Calculations on Ni2CaO3 (No. 71) with HSE06 yield a calculated band gap of 3.29 eV.
With rSCAN, we obtain for α-diplatinum silicide (+1% uniaxial strain along [110]) a calculated band gap of 0.00 eV.
With HSE06, we obtain for CuNpPO (No. 129) (+2.4% uniaxial strain along [001], other dimensions held) a calculated band gap of 0.00 eV.
With HSE06, we obtain for InGaSTe (Ima2) a calculated band gap of 0.86 eV.
Calculations on Y5O7 (C2/m) (+3% uniaxial strain along [010]) with HISS yield a calculated band gap of 0.00 eV.
Calculations on ordered AgAl0.5Ga0.5Te2 (No. 7) with HSE06 yield a calculated band gap of 1.50 eV.
Calculations on Ni5Pt2Co (No. 139) with r2SCAN+SOC yield a calculated band gap of 0.00 eV.
Calculations on MnCu2Pt2 (No. 166) (on the lattice of Pt2Cu2Al) with PBEsol yield a calculated band gap of 0.00 eV.
Calculations on In2Ca6O (No. 225) (-1% biaxial strain in the (110) plane) with r2SCAN yield a calculated band gap of 0.00 eV.
With PBEsol+D3(BJ), we obtain for ordered Cd0.125Mg0.875S0.75Se0.25 (No. 156) a calculated band gap of 2.25 eV.
With r2SCAN, we obtain for SnCuNi2 (No. 123) a calculated band gap of 0.00 eV.
With r2SCAN, we obtain for CoCaSb2 (No. 129) (at 4 GPa) a calculated band gap of 0.00 eV.